Computed values

triclinic RhMo7Se16 (space group P1) by r²SCAN+rVV10 → bulk modulus B0 46 GPa
monoclinic CaGa4O7 (space group C2/c) by r²SCAN+rVV10 → bulk modulus B0 115 GPa